According to DFT (r2SCAN), PbZr$_2$Y$_2$Sb (Imma) (remark: doubtful) has an energy of mixing from YZrPb and YZrSb in the P4/nmm structure of -2.505 meV/atom.
At the HSE12s level, Pb$_3$Zr$_4$Y$_4$Sb (I4mm) (remark: doubtful) shows an energy of mixing from YZrPb and YZrSb in the P4/nmm structure of -4.085 meV/atom.